Calculated properties

Task: estimate the r2SCAN+D3(BJ)-ATM result for cubic Ag₄Cl₃Br (space group Pm3̄m).
Answer: max. Γ phonon freq. (computed cell) 176.4 cm⁻¹

Task: estimate the LDA result for monoclinic Pb₂Sn₂Se₃Te (space group Cm).
Answer: max. Γ phonon freq. (computed cell) 138.4 cm⁻¹

Task: estimate the PBEsol result for monoclinic K₂IBr₃ (space group C2/m).
Answer: max. Γ phonon freq. (computed cell) 187.0 cm⁻¹ and enthalpy of mixing ΔH_mix from the C2/m end members KBr₂ and KI₂ -65.81 meV per atom

Q: What does HSE06 give for SrAl4S7 (space group C2/c)?
A: The max. Γ phonon freq. (computed cell) is 528.5 cm⁻¹.

Task: estimate the PBEsol result for monoclinic MgZnS₂ (space group Cm).
Answer: max. Γ phonon freq. (computed cell) 355.5 cm⁻¹

Q: What does PBEsol give for SrSc2O4 (space group Pnma)?
A: The max. Γ phonon freq. (computed cell) is 630.8 cm⁻¹.

Task: estimate the PBE0 result for orthorhombic TiSnO₄ (space group Cmmm).
Answer: max. Γ phonon freq. (computed cell) 802.2 cm⁻¹

Q: What does LDA give for cubic Zn₄TeSe₃ (space group P4̄3m)?
A: The max. Γ phonon freq. (computed cell) is 215.6 cm⁻¹ and the enthalpy of mixing ΔH_mix from the F4̄3m end members ZnTe and ZnSe is 18.86 meV per atom.